{"compound": "AlInS2Se", "space_group": "Cc, No. 9", "method": "GGA-PBEsol", "shear modulus (VRH average) [GPa]": 13.65, "E_Hill [GPa]": 34.03, "max. Γ phonon freq. (computed cell) [cm-1]": 455.3, "In2S2Se–Al2S2Se mixing energy (I41md endmembers as reference) [meV/atom]": -5.429, "isotropic Poisson ratio (VRH)": 0.246, "longitudinal sound velocity vl (polycrystalline) [km s⁻¹]": 3.400}
{"compound": "MoCuFeAl", "space_group": "P4mm", "method": "SevenNet-0 (machine-learned potential)", "remark": "doubtful: it relaxed to a cell whose proportions differ from the given one's by over 8%", "shear modulus (VRH average) [GPa]": 51.57, "E_Hill [GPa]": 141.8, "elastic modulus C11 [GPa]": 220.4, "elastic modulus C12 [GPa]": 170.7, "elastic modulus C13 [GPa]": 173.6, "elastic modulus C33 [GPa]": 226.1}
{"compound": "Sr2Hf2ZrO8", "space_group": "C2/m, No. 12", "method": "MACE-MPA-0 (machine-learned potential)", "shear modulus (VRH average) [GPa]": 41.94, "E_Hill [GPa]": 110.8, "max. Γ phonon freq. (computed cell) [cm-1]": 604.9, "Sr2Hf3O8–Sr2Zr3O8 mixing energy (C2/m endmembers as reference) [meV/atom]": 1.485, "isotropic Poisson ratio (VRH)": 0.321, "longitudinal sound velocity vl (polycrystalline) [km s⁻¹]": 5.087}
{"compound": "Y3IrAg2", "space_group": "P-3m1, No. 164", "method": "PET-OMAD-S (machine-learned potential)", "shear modulus (VRH average) [GPa]": 34.86, "E_Hill [GPa]": 92.78, "elastic modulus C11 [GPa]": 140.4, "elastic modulus C12 [GPa]": 76.01, "elastic modulus C13 [GPa]": 61.04, "elastic modulus C33 [GPa]": 146.0}
{"compound": "NbRh2Cu", "space_group": "P4/mmm, No. 123", "method": "PET-OMat-S (machine-learned potential)", "shear modulus (VRH average) [GPa]": 97.09, "E_Hill [GPa]": 252.8, "elastic modulus C11 [GPa]": 304.3, "elastic modulus C12 [GPa]": 156.3, "elastic modulus C13 [GPa]": 164.2, "elastic modulus C33 [GPa]": 341.3}
{"compound": "ordered Hf0.25Zr0.75Ge", "space_group": "Cm, No. 8", "method": "PET-OMAD-S (machine-learned potential)", "shear modulus (VRH average) [GPa]": 67.93, "E_Hill [GPa]": 172.3, "max. Γ phonon freq. (computed cell) [cm-1]": 252.1, "ZrGe–HfGe mixing energy (Cmcm endmembers as reference) [meV/atom]": -0.725, "isotropic Poisson ratio (VRH)": 0.268, "longitudinal sound velocity vl (polycrystalline) [km s⁻¹]": 5.033}
{"compound": "Mg2Rh", "space_group": "I4/mcm, No. 140", "method": "SevenNet-l3i5 (machine-learned potential)", "shear modulus (VRH average) [GPa]": 21.76, "E_Hill [GPa]": 59.18, "elastic modulus C11 [GPa]": 98.89, "elastic modulus C12 [GPa]": 69.24, "elastic modulus C13 [GPa]": 51.70, "elastic modulus C33 [GPa]": 93.05}
{"compound": "CsRbK2Se2", "space_group": "P4mm", "method": "PET-MAD-S 1.6 (machine-learned potential)", "shear modulus (VRH average) [GPa]": 7.31, "E_Hill [GPa]": 18.90, "elastic modulus C11 [GPa]": 28.21, "elastic modulus C12 [GPa]": 3.61, "elastic modulus C13 [GPa]": 12.01, "elastic modulus C33 [GPa]": 26.36}
{"compound": "TaZrCrMo3", "space_group": "R3m, No. 160", "method": "HISS", "shear modulus (VRH average) [GPa]": 82.56, "E_Hill [GPa]": 222.0, "elastic modulus C11 [GPa]": 366.9, "elastic modulus C12 [GPa]": 177.8, "elastic modulus C13 [GPa]": 172.7, "elastic modulus C33 [GPa]": 361.0}
{"compound": "Cu2ZnTiS4", "space_group": "I-42m, No. 121", "method": "PET-MAD-S 1.6 (machine-learned potential)", "shear modulus (VRH average) [GPa]": 21.21, "E_Hill [GPa]": 58.60, "elastic modulus C11 [GPa]": 100.1, "elastic modulus C12 [GPa]": 78.71, "elastic modulus C13 [GPa]": 71.86, "elastic modulus C33 [GPa]": 98.72}
{"compound": "ordered Zr2Si0.75Ge0.25", "space_group": "P422, No. 89", "method": "MACE-MPA-0 (machine-learned potential)", "shear modulus (VRH average) [GPa]": 76.50, "E_Hill [GPa]": 189.3, "max. Γ phonon freq. (computed cell) [cm-1]": 227.2, "Zr2Si–Zr2Ge mixing energy (I4/mcm endmembers as reference) [meV/atom]": 3.016, "isotropic Poisson ratio (VRH)": 0.237, "longitudinal sound velocity vl (polycrystalline) [km s⁻¹]": 5.948}
{"compound": "ZrPt2", "space_group": "I4/mmm, No. 139", "method": "PET-OMat-S (machine-learned potential)", "shear modulus (VRH average) [GPa]": 54.86, "E_Hill [GPa]": 149.4, "elastic modulus C11 [GPa]": 214.6, "elastic modulus C12 [GPa]": 177.7, "elastic modulus C13 [GPa]": 133.7, "elastic modulus C33 [GPa]": 309.2}